crystal	symmetry	system	functional	remark	result
orthorhombic ZrSi2	Cmcm	Al diffusion by exchange with a vacancy, on Si's site, paired with a vacancy of Si, axes c < a < b	optB86b-vdW on r²SCAN geometries	not checked against measurements; activation energies built on it missed their lab check	migration energy along [001] 1.12 eV; upper-bound migration barrier for diffusion in the (010) plane 1.13 eV; upper bound on the migration barrier for three-dimensional diffusion 1.99 eV; highest transition-state energy among the impurity hops, referenced to the ground-state impurity–vacancy complex 0.83 eV
Ni3Si	Pm-3m	Mg migration by the vacancy mechanism, on Ni's site, paired with a vacancy of Ni	PBEsol on r²SCAN geometries	not checked against measurements; an upper bound; activation energies built on it missed their lab check	migration barrier in all three dimensions 1.24 eV; highest transition-state energy among the impurity hops, referenced to the ground-state impurity–vacancy complex 0.33 eV
hexagonal Ti5Si3	P63/mcm	Ir diffusion by exchange with a vacancy, on Ti's site, paired with a vacancy of Ti	PBEsol on r²SCAN geometries	not checked against measurements; activation energies built on it missed their lab check	migration energy along [001] 3.04 eV; upper bound on the migration barrier for three-dimensional diffusion 3.55 eV; highest transition-state energy among the impurity hops, referenced to the ground-state impurity–vacancy complex 2.71 eV
hexagonal Zr	P63/mmc	Nb diffusion by exchange with a vacancy, on Zr's site, paired with a vacancy of Zr	optB86b-vdW on r²SCAN geometries	not checked against measurements	barrier to migration parallel to the (001) plane 0.61 eV; upper bound on the migration barrier for three-dimensional diffusion 0.76 eV; highest transition-state energy among the impurity hops, referenced to the ground-state impurity–vacancy complex 0.61 eV; solute–vacancy binding energy (positive = attractive) 0.07 eV
θ-TaN	P-6m2	Ta-vacancy-assisted migration of Ta-site Cr, path: the lowest for long-range travel within one plane	r2SCAN	a doubtful electronic state; not checked against measurements	migration energy 3.20 eV; pressure derivative of the migration barrier, dE_m/dP 3.5 Å³; ∂Em/∂ε_biax in the (001) plane, tensile strain positive -170 meV/%; minimum strain derivative of the migration barrier over orientations, uniaxial stress along [100] (tensile strain positive) -116 meV/%; (∂Em/∂ε)_max over orientations, uniaxial stress along [100], tension positive 50 meV/%
hexagonal AlTi2N	P63/mmc	Au diffusion by exchange with a vacancy, on Al's site, paired with a vacancy of Al	r2SCAN	not checked against measurements; activation energies built on it missed their lab check	barrier to migration parallel to the (001) plane 0.84 eV; highest transition-state energy among the impurity hops, referenced to the ground-state impurity–vacancy complex 0.70 eV
tetragonal Ta4N5	I4/m	Ga hopping between interstitial positions	RPBE on r²SCAN geometries	not checked against measurements; a lower path may be missing	migration energy along [001] 3.71 eV; upper bound on the migration barrier for three-dimensional diffusion 4.43 eV; solution energy at the highest saddle point, relative to bulk Ga 7.10 eV
cubic ZnS	-	Al hopping between interstitial positions, path: the lowest for long-range travel, charge +1	PBEsol	not checked against measurements	migration energy 0.77 eV
cubic NiSi2	Fm-3m	Zn diffusion by exchange with a vacancy, on Si's site, paired with a vacancy of Si	PBEsol on r²SCAN geometries	not checked against measurements; an upper bound; activation energies built on it missed their lab check	migration barrier in all three dimensions 1.30 eV; highest transition-state energy among the impurity hops, referenced to the ground-state impurity–vacancy complex 0.96 eV
Pd2Si	P-62m	Nb migration by the vacancy mechanism, on Pd's site, paired with a vacancy of Pd	PBEsol on r²SCAN geometries	not checked against measurements; activation energies built on it missed their lab check	barrier to migration parallel to the (001) plane 1.91 eV; highest transition-state energy among the impurity hops, referenced to the ground-state impurity–vacancy complex 1.91 eV
cubic AlRu	Pm-3m	Be diffusion by exchange with a vacancy, on Ru's site, paired with a vacancy of Ru	optB86b-vdW on r²SCAN geometries	not checked against measurements; an upper bound; activation energies built on it missed their lab check	migration barrier in all three dimensions 2.30 eV; highest transition-state energy among the impurity hops, referenced to the ground-state impurity–vacancy complex 1.95 eV
HfB2	P6/mmm	Co migration by the vacancy mechanism, on Hf's site, paired with a vacancy of Hf	HSE06 on r²SCAN geometries	not checked against measurements; an upper bound; a hybrid on so coarse a k-mesh is unreliable in a metal; activation energies built on it missed their lab check	barrier to migration parallel to the (001) plane 5.00 eV
cubic Ag	Fm-3m	Na diffusion by exchange with a vacancy, on Ag's site, paired with a vacancy of Ag	PBEsol on r²SCAN geometries	not checked against measurements	migration barrier in all three dimensions 0.68 eV; highest transition-state energy among the impurity hops, referenced to the ground-state impurity–vacancy complex 0.23 eV; solute–vacancy binding energy (positive = attractive) 0.12 eV
diffusion of the Ti self-interstitial along the Σ13 (510)[001] symmetric tilt grain boundary in rock-salt TiN	-	-	RPBE	not checked against measurements	migration barrier along [001] 0.79 eV
tetragonal Al3Nb	I4/mmm	In diffusion by exchange with a vacancy, on Al's site, paired with a vacancy of Al	optB86b-vdW on r²SCAN geometries	not checked against measurements; activation energies built on it missed their lab check	barrier to migration parallel to the (001) plane 0.83 eV; upper bound on the migration barrier for three-dimensional diffusion 1.35 eV; highest transition-state energy among the impurity hops, referenced to the ground-state impurity–vacancy complex 0.76 eV
alpha-quartz GeO2	-	Pt hopping between interstitial positions, path: the lowest for long-range travel along one line, charge +2	HSE06	not checked against measurements	migration energy 0.99 eV
MoP	P-6m2	Ni migration by the vacancy mechanism, on Mo's site, paired with a vacancy of Mo	r2SCAN	not checked against measurements; activation energies built on it missed their lab check	barrier to migration parallel to the (001) plane 3.77 eV; upper bound on the migration barrier for three-dimensional diffusion 5.07 eV; highest transition-state energy among the impurity hops, referenced to the ground-state impurity–vacancy complex 0.59 eV
fluorite CaF2	-	Ga hopping between interstitial positions, path: the lowest for long-range travel, charge +3	r2SCAN	depends on the cell's size; not checked against measurements	migration energy 1.79 eV; pressure derivative of the migration barrier, dE_m/dP 14.7 Å³; dE_m/dε for in-plane biaxial strain, (001) plane (ε > 0 in tension, min. over orientations) -174 meV/%; maximum ∂Em/∂ε_biax over orientations, (001) plane, tensile strain positive -65 meV/%; minimum strain derivative of the migration barrier over orientations, uniaxial stress along [110] (tensile strain positive) -180 meV/%; (∂Em/∂ε)_max over orientations, uniaxial stress along [110], tension positive 88 meV/%
cubic AlOs	Pm-3m	Be diffusion by exchange with a vacancy, on Os's site, paired with a vacancy of Os	PBEsol on r²SCAN geometries	not checked against measurements; an upper bound; activation energies built on it missed their lab check	migration barrier in all three dimensions 2.93 eV; highest transition-state energy among the impurity hops, referenced to the ground-state impurity–vacancy complex 2.48 eV
hexagonal TiB2	P6/mmm	Zn hopping between interstitial positions	optB86b-vdW on r²SCAN geometries	not checked against measurements	barrier to migration parallel to the (001) plane 1.79 eV; migration barrier in all three dimensions 2.27 eV; energy of the true interstitial relative to the lowest-energy configuration, in which it occupies a host site 1.58 eV; direct interstitial hopping barrier (no intermediate substitutional configuration) 0.21 eV
tetragonal IrO2	P42/mnm	Si hopping between interstitial positions	r2SCAN	not checked against measurements	migration energy along [001] 1.03 eV; migration barrier in all three dimensions 1.45 eV; solution energy at the highest saddle point, relative to bulk Si 1.36 eV
Cu	Fm-3m	K migration by the vacancy mechanism, on Cu's site, paired with a vacancy of Cu	optB86b-vdW on r²SCAN geometries	not checked against measurements	migration barrier in all three dimensions 1.12 eV; highest transition-state energy among the impurity hops, referenced to the ground-state impurity–vacancy complex 1.12 eV; solute–vacancy binding energy (positive = attractive) 1.05 eV
hexagonal VN	P-6m2	Ta diffusion by exchange with a vacancy, on V's site, paired with a vacancy of V	PBEsol on r²SCAN geometries	not checked against measurements; activation energies built on it missed their lab check	barrier to migration parallel to the (001) plane 3.24 eV; upper bound on the migration barrier for three-dimensional diffusion 3.75 eV; highest transition-state energy among the impurity hops, referenced to the ground-state impurity–vacancy complex 3.24 eV
ZrC	Fm-3m	Na migration by the vacancy mechanism, on Zr's site, paired with a vacancy of Zr	RPBE on r²SCAN geometries	not checked against measurements; activation energies built on it missed their lab check	migration barrier in all three dimensions 5.37 eV; highest transition-state energy among the impurity hops, referenced to the ground-state impurity–vacancy complex 4.96 eV
cubic WN	Pm-3m	Mg hopping between interstitial positions	PBEsol on r²SCAN geometries	not checked against measurements; a structure wasn't relaxed in its final electronic state	migration barrier in all three dimensions 7.74 eV; solution energy at the highest saddle point, relative to bulk Mg 6.61 eV
cubic AlSc	Pm-3m	Ag diffusion by exchange with a vacancy, on Sc's site, paired with a vacancy of Sc	optB86b-vdW on r²SCAN geometries	not checked against measurements; the whole cell distorts, so it may depend on the cell's size; an upper bound; activation energies built on it missed their lab check	migration barrier in all three dimensions 1.53 eV; highest transition-state energy among the impurity hops, referenced to the ground-state impurity–vacancy complex 1.45 eV
tetragonal Nb4N3	I4/mmm	Sc diffusion by exchange with a vacancy, on Nb's site, paired with a vacancy of Nb	r2SCAN	not checked against measurements; activation energies built on it missed their lab check	barrier to migration parallel to the (001) plane 3.77 eV; upper bound on the migration barrier for three-dimensional diffusion 4.53 eV; highest transition-state energy among the impurity hops, referenced to the ground-state impurity–vacancy complex 3.77 eV
IrSi	Pnma	Ti migration by the vacancy mechanism, on Ir's site, paired with a vacancy of Ir, axes b < a < c	PBEsol on r²SCAN geometries	not checked against measurements; an upper bound; activation energies built on it missed their lab check	migration energy along [010] 3.31 eV; upper-bound migration barrier for diffusion in the (001) plane 3.38 eV; upper bound on the migration barrier for three-dimensional diffusion 3.81 eV; highest transition-state energy among the impurity hops, referenced to the ground-state impurity–vacancy complex 2.84 eV
tetragonal AlTiN2	I41/amd	Mg hopping between interstitial positions, an ordered alloy	PBEsol on r²SCAN geometries	not checked against measurements; a lower, disordered structure isn't counted	migration energy along [001] 1.38 eV; migration barrier in all three dimensions 1.38 eV; solution energy at the highest saddle point, relative to bulk Mg 9.84 eV; energy of the true interstitial relative to the lowest-energy configuration, in which it occupies a host site 1.08 eV; direct interstitial hopping barrier (no intermediate substitutional configuration) 0.30 eV
ZrSiO4	I41/amd	Be migration by the interstitial mechanism, path: the lowest for long-range travel along one line, charge +2	r2SCAN	not checked against measurements	migration energy 0.36 eV; pressure derivative of the migration barrier, dE_m/dP 0.7 Å³; ∂Em/∂ε_biax in the (001) plane, tensile strain positive -30 meV/%; minimum strain derivative of the migration barrier over orientations, uniaxial stress along [100] (tensile strain positive) -18 meV/%; (∂Em/∂ε)_max over orientations, uniaxial stress along [100], tension positive -11 meV/%
interstitial H hopping along the (111) twin boundary in MnP-type NiSi	-	-	RPBE	not checked against measurements	migration barrier along [1-10] 0.82 eV; activation energy for in-plane migration normal to [1-10] 0.82 eV; excess migration barrier over bulk for the easiest direction 0.56 eV; migration barrier in the easiest direction minus the bulk's, plus the segregation energy -0.15 eV
alpha-W	-	W-vacancy-assisted migration of W-site vanadium, path: the lowest for long-range travel	RPBE	-	migration energy 1.77 eV